DFT results

CoAl [P213] by WC → average DOS within approximately ±0.2 eV of the Fermi level 0.812 states/eV per atom